{"compound": "TiEuO3Cl", "space_group": "#12", "method": "r²SCAN and HSE06", "ε_∞": 4.14, "ionic part of the relative permittivity": 18.9, "refractive index n": 2.04, "optical anisotropy Δn": 0.105, "below-gap reflectance": 0.116, "electronic polarizability [Å³ per formula unit]": 11.3}
{"compound": "Ho2SiO4Se", "space_group": "Pbcm", "method": "DFT (r2SCAN)", "c_V(298 K) [kJ/(kg K)]": 0.300}